DFT results

[r²SCAN] amorphous Ta₇₃Ni₂₇ alloy (remark: a learned potential made the glass; some cells are partly ordered): phonon heat capacity C_v(100 K) in the harmonic approximation = 0.121 J g⁻¹ K⁻¹, phonon heat capacity C_v(150 K) in the harmonic approximation = 0.143 J g⁻¹ K⁻¹, phonon heat capacity C_v(200 K) in the harmonic approximation = 0.153 J g⁻¹ K⁻¹, phonon heat capacity C_v(250 K) in the harmonic approximation = 0.159 J g⁻¹ K⁻¹, phonon heat capacity C_v(300 K) in the harmonic approximation = 0.161 J g⁻¹ K⁻¹, phonon heat capacity C_v(400 K) in the harmonic approximation = 0.165 J g⁻¹ K⁻¹
[r2SCAN+rVV10] a-Hf₀.₇₂Si₀.₁₉Zr₀.₀₉O₀.₈N₀.₈ (remark: a learned potential made the glass): phonon heat capacity C_v(500 K) in the harmonic approximation = 0.339 J g⁻¹ K⁻¹, phonon heat capacity C_v(600 K) in the harmonic approximation = 0.353 J g⁻¹ K⁻¹
[r2SCAN+rVV10] amorphous As19Te81 (remark: a learned potential made the glass): phonon heat capacity C_v(500 K) in the harmonic approximation = 0.210 J g⁻¹ K⁻¹, phonon heat capacity C_v(600 K) in the harmonic approximation = 0.211 J g⁻¹ K⁻¹
[r²SCAN] amorphous Co₈₂Zr₇Fe₅B₆ alloy (remark: a learned potential made the glass; some cells are partly ordered): phonon heat capacity C_v(500 K) in the harmonic approximation = 0.414 J g⁻¹ K⁻¹, phonon heat capacity C_v(600 K) in the harmonic approximation = 0.418 J g⁻¹ K⁻¹
[r2SCAN+rVV10] a-(ZrO₂)₀.₅(TiO₂)₀.₄(BaO)₀.₁ (remark: a learned potential made the glass): phonon heat capacity C_v(100 K) in the harmonic approximation = 0.195 J g⁻¹ K⁻¹, phonon heat capacity C_v(150 K) in the harmonic approximation = 0.304 J g⁻¹ K⁻¹, phonon heat capacity C_v(200 K) in the harmonic approximation = 0.389 J g⁻¹ K⁻¹, phonon heat capacity C_v(250 K) in the harmonic approximation = 0.453 J g⁻¹ K⁻¹, phonon heat capacity C_v(300 K) in the harmonic approximation = 0.499 J g⁻¹ K⁻¹, phonon heat capacity C_v(400 K) in the harmonic approximation = 0.558 J g⁻¹ K⁻¹
[r2SCAN+rVV10] a-(Ta₂O₅)₀.₃₁₅(Al₂O₃)₀.₂₉₈(ZrO₂)₀.₃₈₇ (remark: a learned potential made the glass): phonon heat capacity C_v(100 K) in the harmonic approximation = 0.150 J g⁻¹ K⁻¹, phonon heat capacity C_v(150 K) in the harmonic approximation = 0.234 J g⁻¹ K⁻¹, phonon heat capacity C_v(200 K) in the harmonic approximation = 0.302 J g⁻¹ K⁻¹, phonon heat capacity C_v(250 K) in the harmonic approximation = 0.356 J g⁻¹ K⁻¹, phonon heat capacity C_v(300 K) in the harmonic approximation = 0.396 J g⁻¹ K⁻¹, phonon heat capacity C_v(400 K) in the harmonic approximation = 0.451 J g⁻¹ K⁻¹
[r²SCAN] amorphous Fe30Co27Cr27Nb16 (remark: a learned potential made the glass; some cells are partly ordered): phonon heat capacity C_v(500 K) in the harmonic approximation = 0.393 J g⁻¹ K⁻¹, phonon heat capacity C_v(600 K) in the harmonic approximation = 0.396 J g⁻¹ K⁻¹
[r²SCAN] amorphous Fe₇₂B₂₈ alloy (remark: a learned potential made the glass): phonon heat capacity C_v(500 K) in the harmonic approximation = 0.536 J g⁻¹ K⁻¹, phonon heat capacity C_v(600 K) in the harmonic approximation = 0.548 J g⁻¹ K⁻¹
[r2SCAN+rVV10] a-Ga₁₇Ge₁₄Te₁₂Se₅₇ (remark: a learned potential made the glass): phonon heat capacity C_v(500 K) in the harmonic approximation = 0.297 J g⁻¹ K⁻¹, phonon heat capacity C_v(600 K) in the harmonic approximation = 0.299 J g⁻¹ K⁻¹
[r2SCAN+rVV10] a-La₀.₇₅Mg₀.₂₅O₁.₁₂₃N₀.₁₆₈ (remark: a learned potential made the glass): phonon heat capacity C_v(100 K) in the harmonic approximation = 0.182 J g⁻¹ K⁻¹, phonon heat capacity C_v(150 K) in the harmonic approximation = 0.258 J g⁻¹ K⁻¹, phonon heat capacity C_v(200 K) in the harmonic approximation = 0.310 J g⁻¹ K⁻¹, phonon heat capacity C_v(250 K) in the harmonic approximation = 0.345 J g⁻¹ K⁻¹, phonon heat capacity C_v(300 K) in the harmonic approximation = 0.368 J g⁻¹ K⁻¹, phonon heat capacity C_v(400 K) in the harmonic approximation = 0.395 J g⁻¹ K⁻¹
[r2SCAN+rVV10] a-(B₂O₃)₀.₃₇₆(SiO₂)₀.₅₈₂(P₂O₅)₀.₀₄₃ (remark: a learned potential made the glass; the cells have voids): phonon heat capacity C_v(500 K) in the harmonic approximation = 1.07 J g⁻¹ K⁻¹, phonon heat capacity C_v(600 K) in the harmonic approximation = 1.16 J g⁻¹ K⁻¹
[r2SCAN+rVV10] a-(Al₂O₃)₀.₄₂₉(BaO)₀.₅₇₁ (remark: a learned potential made the glass): phonon heat capacity C_v(500 K) in the harmonic approximation = 0.544 J g⁻¹ K⁻¹, phonon heat capacity C_v(600 K) in the harmonic approximation = 0.566 J g⁻¹ K⁻¹
[r2SCAN+rVV10] a-(SiO₂)₀.₆₆₇(K₂O)₀.₂(B₂O₃)₀.₀₈₇(Na₂O)₀.₀₄₇ (remark: a learned potential made the glass; the cells have voids): phonon heat capacity C_v(100 K) in the harmonic approximation = 0.350 J g⁻¹ K⁻¹, phonon heat capacity C_v(150 K) in the harmonic approximation = 0.488 J g⁻¹ K⁻¹, phonon heat capacity C_v(200 K) in the harmonic approximation = 0.597 J g⁻¹ K⁻¹, phonon heat capacity C_v(250 K) in the harmonic approximation = 0.687 J g⁻¹ K⁻¹, phonon heat capacity C_v(300 K) in the harmonic approximation = 0.761 J g⁻¹ K⁻¹, phonon heat capacity C_v(400 K) in the harmonic approximation = 0.874 J g⁻¹ K⁻¹
[r2SCAN+rVV10] a-La₀.₅Lu₀.₅O₁.₂₂₅N₀.₁₈₃ (remark: a learned potential made the glass): phonon heat capacity C_v(100 K) in the harmonic approximation = 0.145 J g⁻¹ K⁻¹, phonon heat capacity C_v(150 K) in the harmonic approximation = 0.200 J g⁻¹ K⁻¹, phonon heat capacity C_v(200 K) in the harmonic approximation = 0.239 J g⁻¹ K⁻¹, phonon heat capacity C_v(250 K) in the harmonic approximation = 0.264 J g⁻¹ K⁻¹, phonon heat capacity C_v(300 K) in the harmonic approximation = 0.282 J g⁻¹ K⁻¹, phonon heat capacity C_v(400 K) in the harmonic approximation = 0.302 J g⁻¹ K⁻¹
[r2SCAN+rVV10] a-Ge₃₁Te₅₀Se₁₉ (remark: a learned potential made the glass): phonon heat capacity C_v(100 K) in the harmonic approximation = 0.187 J g⁻¹ K⁻¹, phonon heat capacity C_v(150 K) in the harmonic approximation = 0.214 J g⁻¹ K⁻¹, phonon heat capacity C_v(200 K) in the harmonic approximation = 0.227 J g⁻¹ K⁻¹, phonon heat capacity C_v(250 K) in the harmonic approximation = 0.233 J g⁻¹ K⁻¹, phonon heat capacity C_v(300 K) in the harmonic approximation = 0.237 J g⁻¹ K⁻¹, phonon heat capacity C_v(400 K) in the harmonic approximation = 0.241 J g⁻¹ K⁻¹
[r²SCAN] amorphous Nb25Ni25Ti25Zr25 (remark: a learned potential made the glass): phonon heat capacity C_v(500 K) in the harmonic approximation = 0.336 J g⁻¹ K⁻¹, phonon heat capacity C_v(600 K) in the harmonic approximation = 0.338 J g⁻¹ K⁻¹
[r2SCAN+rVV10] an amorphous solid of 34.0% N, 66.0% Si by atoms, at 3.3 g/cm³ (remark: a learned potential made the glass; the glass is under strong stress): phonon heat capacity C_v(500 K) in the harmonic approximation = 0.888 J g⁻¹ K⁻¹, phonon heat capacity C_v(600 K) in the harmonic approximation = 0.935 J g⁻¹ K⁻¹
[r2SCAN+rVV10] a-(Y₂O₃)₀.₃₃₃(ZrO₂)₀.₆₆₇ (remark: a learned potential made the glass): phonon heat capacity C_v(500 K) in the harmonic approximation = 0.527 J g⁻¹ K⁻¹, phonon heat capacity C_v(600 K) in the harmonic approximation = 0.542 J g⁻¹ K⁻¹
[r²SCAN] amorphous Zr72Ni22Mo6 (remark: a learned potential made the glass): phonon heat capacity C_v(100 K) in the harmonic approximation = 0.214 J g⁻¹ K⁻¹, phonon heat capacity C_v(150 K) in the harmonic approximation = 0.254 J g⁻¹ K⁻¹, phonon heat capacity C_v(200 K) in the harmonic approximation = 0.271 J g⁻¹ K⁻¹, phonon heat capacity C_v(250 K) in the harmonic approximation = 0.279 J g⁻¹ K⁻¹, phonon heat capacity C_v(300 K) in the harmonic approximation = 0.284 J g⁻¹ K⁻¹, phonon heat capacity C_v(400 K) in the harmonic approximation = 0.289 J g⁻¹ K⁻¹
[r2SCAN+rVV10] a-Ga₅Ge₁₀Se₈₅ (remark: a learned potential made the glass): phonon heat capacity C_v(500 K) in the harmonic approximation = 0.314 J g⁻¹ K⁻¹, phonon heat capacity C_v(600 K) in the harmonic approximation = 0.316 J g⁻¹ K⁻¹
[r²SCAN] amorphous Fe₈₃Si₇B₁₀ alloy (remark: a learned potential made the glass): phonon heat capacity C_v(500 K) in the harmonic approximation = 0.481 J g⁻¹ K⁻¹, phonon heat capacity C_v(600 K) in the harmonic approximation = 0.488 J g⁻¹ K⁻¹
[r2SCAN+rVV10] a-Si₀.₃₆Al₀.₃₅Hf₀.₂₉O₁.₃₂₇N₀.₃₃₂ (remark: a learned potential made the glass): phonon heat capacity C_v(500 K) in the harmonic approximation = 0.566 J g⁻¹ K⁻¹, phonon heat capacity C_v(600 K) in the harmonic approximation = 0.596 J g⁻¹ K⁻¹
[r2SCAN+rVV10] amorphous Ge27Se26Te26S21 (remark: a learned potential made the glass): phonon heat capacity C_v(500 K) in the harmonic approximation = 0.304 J g⁻¹ K⁻¹, phonon heat capacity C_v(600 K) in the harmonic approximation = 0.306 J g⁻¹ K⁻¹
[r2SCAN+rVV10] a-Hf–Al–Zr–O (18.1 at.% Hf, 12.8 at.% Al, 4.6 at.% Zr and 64.5 at.% O) (remark: a learned potential made the glass): phonon heat capacity C_v(500 K) in the harmonic approximation = 0.433 J g⁻¹ K⁻¹, phonon heat capacity C_v(600 K) in the harmonic approximation = 0.451 J g⁻¹ K⁻¹
[r2SCAN+rVV10] a-Si₇₀N₃₀ (ρ = 2.320 g/cm³) (remark: a learned potential made the glass): phonon heat capacity C_v(100 K) in the harmonic approximation = 0.246 J g⁻¹ K⁻¹, phonon heat capacity C_v(150 K) in the harmonic approximation = 0.414 J g⁻¹ K⁻¹, phonon heat capacity C_v(200 K) in the harmonic approximation = 0.548 J g⁻¹ K⁻¹, phonon heat capacity C_v(250 K) in the harmonic approximation = 0.650 J g⁻¹ K⁻¹, phonon heat capacity C_v(300 K) in the harmonic approximation = 0.728 J g⁻¹ K⁻¹, phonon heat capacity C_v(400 K) in the harmonic approximation = 0.833 J g⁻¹ K⁻¹
[r2SCAN+rVV10] a-Si₀.₉₅Al₀.₀₅O₀.₂₀₈N₁.₁₇₈ (remark: a learned potential made the glass): phonon heat capacity C_v(100 K) in the harmonic approximation = 0.166 J g⁻¹ K⁻¹, phonon heat capacity C_v(150 K) in the harmonic approximation = 0.318 J g⁻¹ K⁻¹, phonon heat capacity C_v(200 K) in the harmonic approximation = 0.460 J g⁻¹ K⁻¹, phonon heat capacity C_v(250 K) in the harmonic approximation = 0.585 J g⁻¹ K⁻¹, phonon heat capacity C_v(300 K) in the harmonic approximation = 0.691 J g⁻¹ K⁻¹, phonon heat capacity C_v(400 K) in the harmonic approximation = 0.851 J g⁻¹ K⁻¹
[r2SCAN+rVV10] amorphous Al39Ta36Ti25 oxide (remark: a learned potential made the glass): phonon heat capacity C_v(500 K) in the harmonic approximation = 0.536 J g⁻¹ K⁻¹, phonon heat capacity C_v(600 K) in the harmonic approximation = 0.560 J g⁻¹ K⁻¹
[r2SCAN+rVV10] a-(In₂O₃)₀.₃₈₉(ZnO)₀.₆₁₁ (remark: a learned potential made the glass): phonon heat capacity C_v(500 K) in the harmonic approximation = 0.460 J g⁻¹ K⁻¹, phonon heat capacity C_v(600 K) in the harmonic approximation = 0.471 J g⁻¹ K⁻¹
[r2SCAN+rVV10] a-(In₂O₃)₀.₇₃(Ga₂O₃)₀.₂₇ (remark: a learned potential made the glass): phonon heat capacity C_v(100 K) in the harmonic approximation = 0.174 J g⁻¹ K⁻¹, phonon heat capacity C_v(150 K) in the harmonic approximation = 0.251 J g⁻¹ K⁻¹, phonon heat capacity C_v(200 K) in the harmonic approximation = 0.310 J g⁻¹ K⁻¹, phonon heat capacity C_v(250 K) in the harmonic approximation = 0.354 J g⁻¹ K⁻¹, phonon heat capacity C_v(300 K) in the harmonic approximation = 0.385 J g⁻¹ K⁻¹, phonon heat capacity C_v(400 K) in the harmonic approximation = 0.424 J g⁻¹ K⁻¹
[r²SCAN] amorphous Co₇₃Zr₇B₂₀ alloy (remark: a learned potential made the glass): phonon heat capacity C_v(100 K) in the harmonic approximation = 0.222 J g⁻¹ K⁻¹, phonon heat capacity C_v(150 K) in the harmonic approximation = 0.310 J g⁻¹ K⁻¹, phonon heat capacity C_v(200 K) in the harmonic approximation = 0.363 J g⁻¹ K⁻¹, phonon heat capacity C_v(250 K) in the harmonic approximation = 0.396 J g⁻¹ K⁻¹, phonon heat capacity C_v(300 K) in the harmonic approximation = 0.418 J g⁻¹ K⁻¹, phonon heat capacity C_v(400 K) in the harmonic approximation = 0.444 J g⁻¹ K⁻¹
[r2SCAN+rVV10] a-C₆₀H₄₀ (ρ = 2.391 g/cm³) (remark: a learned potential made the glass; the glass is under strong stress): phonon heat capacity C_v(500 K) in the harmonic approximation = 1.55 J g⁻¹ K⁻¹, phonon heat capacity C_v(600 K) in the harmonic approximation = 1.82 J g⁻¹ K⁻¹
[r2SCAN+rVV10] a-Ge₃₅Sb₂₆Se₃₉ (remark: a learned potential made the glass): phonon heat capacity C_v(100 K) in the harmonic approximation = 0.205 J g⁻¹ K⁻¹, phonon heat capacity C_v(150 K) in the harmonic approximation = 0.241 J g⁻¹ K⁻¹, phonon heat capacity C_v(200 K) in the harmonic approximation = 0.258 J g⁻¹ K⁻¹, phonon heat capacity C_v(250 K) in the harmonic approximation = 0.266 J g⁻¹ K⁻¹, phonon heat capacity C_v(300 K) in the harmonic approximation = 0.271 J g⁻¹ K⁻¹, phonon heat capacity C_v(400 K) in the harmonic approximation = 0.277 J g⁻¹ K⁻¹